Calculated properties

Compound	Symmetry	Case	Method	Remark	Result	expt.
monoclinic Bi2Ge2O7	C2/m	-	MACE-MPA-0 (machine-learned potential)	-	volume 15.5 Å³ per atom	-
ZnIn4P4S	R3m	-	WC	-	electron effective mass 0.06 electron masses	-
orthorhombic Co6HfTi2Si6	Fmmm	-	DFT-LDA	-	density of states within about 0.4 eV of the Fermi level 0.632 states/eV per atom	-
monoclinic Y3Co2Sn3	C2/m	(010) surface, 10.8-Å-thick slab	HSE12s	-	density of states within about 0.2 eV of the Fermi level 0.579 states/eV per atom	-
CrMn2Si	Fm-3m	(110) surface, 3.9 Å film	r²SCAN	doubtful	density of states within about 0.2 eV of the Fermi level 0.622 states/eV per atom; spin polarisation near the Fermi level 17.05 %; largest spin moment on one atom 2.894 μB	-
LaYO3	R-3	Zr substituting for Y, 1 in 6	GGA-PBEsol	-	lattice constant a 5.924 Å; lattice constant c 15.30 Å; mean distance from the doped site to its 6 nearest neighbours 2.150 Å; change in volume per atom -1.083 %	-
tetragonal RaSr2F6	I4/mmm	neutral interstitial H atom (H_i), calculated in a cell of 36 atoms	rMS-RPBEl	-	net spin moment of the cell 1 μB	-
monoclinic ordered Zn0.5Hg0.5Se0.125S0.125Te0.75	Cm	-	BEEF-vdW	-	energy of mixing from Zn2Hg2STe3 and Zn2Hg2SeTe3 in the R3m structure -0.192 meV/atom	-
trigonal LaSc2NO2	P-3m1	-	SevenNet-l3i5 (machine-learned potential)	-	volume 13.3 Å³ per atom	-
rhombohedral HfSe2	R-3m	-	rVV10	-	volume 26.4 Å³ per atom	-
In3NP2	Imm2	(100) surface, 7.9 Å film	HSE	-	calculated smallest direct gap 1.711 eV	-
rhombohedral Ta2RhC	R-3m	neutral Rh vacancy defect (VRh), calculated in a cell of 28 atoms	r²SCAN+SOC	-	density of states within about 0.4 eV of the Fermi level 0.510 states/eV per atom	-
LaPt	-	(110)-oriented film, with a thickness of about 13 Å	GGA-PBEsol	-	work function 3.29 eV	-
LaRuIrB2	I-4m2	(100) surface, 3.9 Å film	DFT-LDA	-	work function 4.86 eV	-
orthorhombic Co3Cu4	Imm2	-	r²SCAN	-	magnetic moment 0.78 μB per atom	-
rhombohedral Ti2ZrMoC4	R3m	-	r²SCAN+D3(BJ)	-	formation energy -0.79 eV per atom	-
baddeleyite-type TiO2	P21/c	-	GGA-PBEsol	-	lattice constant a 4.788 Å; lattice constant b 4.871 Å; lattice constant c 5.006 Å; density 4.615 g/cm³; mean distance to the nearest neighbour 1.917 Å; β of the conventional cell 100.0 °	density 4.72 g/cm³ (akaogiite)
trigonal NaLiZnO2	P3m1	Al substitutional on Zn (AlZn), 1 out of 9	r²SCAN	-	lattice constant a 3.278 Å; lattice constant c 5.811 Å; mean distance from the doped site to its 4 nearest neighbours 1.794 Å; change in volume per atom 1.104 %	-
orthorhombic ordered In0.25Al0.75Sb0.25As0.75	Pmm2	-	mBEEF	-	volume 25.7 Å³ per atom	-
hexagonal Pd2AsTe	P-6m2	(11-20) surface, 9.9-Å-thick slab	r²SCAN+SOC	-	calculated band gap 0.00 eV	-
Pd2Bi2TeSe	P21	-	r²SCAN	-	mean distance from Se to its 4 nearest neighbours 2.722 Å; mean distance from Te to its 4 nearest neighbours 2.780 Å	-
cubic V15Rh	Pm-3m	neutral vanadium vacancy defect (Va_V) (site 1 of 4), rhodium-rich, 32 atoms/cell	MS-B86bl	doubtful: it includes the strain energy of another functional's geometry	formation energy 2.65 eV	-
cubic ScIrBi	F-43m	neutral Ir vacancy defect (VIr), calculated in a cell of 24 atoms	r²SCAN	-	density of states within about 0.4 eV of the Fermi level 0.737 states/eV per atom	-
tetragonal ZrIr2	I41/amd	(001) surface, 6.2-Å-thick slab	r²SCAN	-	surface energy 2.58 J/m²	-